Within r²SCAN+rVV10, a free-standing (001) film of 6 cation layers cut from monoclinic (P21/c) HfO2 (at +1.5% biaxial strain, bare) (remark: not checked against measurements) is found to have an avg. cation Bader charge, cation layer no. 1 from surface, avg. of both faces of 2.59 e, an avg. cation Bader charge, cation layer no. 2 from surface, avg. of both faces of 2.65 e and an avg. cation Bader charge, cation layer no. 3 from surface, avg. of both faces of 2.66 e.

an unsupported (111) nanosheet comprising 5 cationic layers of m-ZrO2 (P21/c) (with 1 HCl taken up on each face per 49 Å² cell) was studied in r²SCAN+rVV10 (remark: not checked against measurements), where its avg. cation Bader charge, cation layer no. 1 from surface, avg. of both faces equals 2.65 e, its avg. cation Bader charge, cation layer no. 2 from surface, avg. of both faces equals 2.67 e and its avg. cation Bader charge, cation layer no. 3 from surface, avg. of both faces equals 2.67 e.